Computed values

orthorhombic SnGeO$_4$ (Cmmm, no. 65), +1.5% uniaxial strain along [100]
functional: DFT-PBE
total energy per atom referenced to zero strain: 2.170 meV per atom
longitudinal stress in uniaxial tension (+) or compression (−): 4.471 GPa

HfPtS4 (P2/m), +1.5% biaxial strain in the (100) plane
functional: DFT (LDA)
total energy per atom referenced to zero strain: 3.885 meV per atom
average in-plane stress (tensile positive): 2.213 GPa

monoclinic In$_2$Ga$_2$Se$_3$Te (Cm, no. 8), +3% biaxial strain in the (100) plane
functional: PBE+D3(BJ)
total energy per atom referenced to zero strain: 12.22 meV per atom
average in-plane stress (tensile positive): 2.205 GPa

HfSn3S8, sheet, -1% biaxial strain in its plane
functional: DFT (LDA)
total energy per atom referenced to zero strain: 2.266 meV per atom
mean normal membrane stress (tension positive): -0.981 N/m